DFT results

Formula  Case  Method  Remark  Binding energy of the reactant to the surface (negative if bound) [eV]
α-cristobalite SiO2(101) with 4.9 single silanols per nm²  reaction O-InEt2* + NH3 → O-InEt(NH2)* + C2H6 (co-reactant's ligand exchange; following O-H* + InEt3 → O-InEt2* + C2H6; the grafted In is bonded to one O and one OH of the surface), 1.63 nm² cell  HSE06-D3(BJ)//r2SCAN+rVV10  not checked against measurements; includes a rearrangement of the surface  -0.83